First-principles data

Within PBE, the (11-20) surface of MgGeN2 (space group P3m1) (9.6 Å film) is found to have an ionization energy of 4.82 eV.